First-principles data

Ti(CH$_{3}$)Br$_{3}$ + Al(CH$_{3}$)$_{3}$ → Ti(CH$_{3}$)$_{2}$Br$_{2}$ + Al(CH$_{3}$)$_{2}$Br TS (ligand exchange, gas phase), step 2 of the 2-step path with 2S+1 = 1 by ωB97X-D3(BJ) → Al-Br distance (bond that the reaction forms) 2.33 Å, Al-Br Mayer bond order (bond that the reaction forms) 0.83